{"compound": "Si(111), with one OH on each top Si atom", "system": "ordered monolayer of the aminosilane C8H21NSi (O-H* + R-SiMe2(NMe2) → O-SiMe2R* + HNMe2, R = butyl), Γ = 2.61 molecules nm⁻², 1/cell", "method": "rev-vdW-DF2", "remark": "this kind of calculation missed its lab check; such tilts were far too large", "tilt of the tails from the surface normal [degrees]": 30}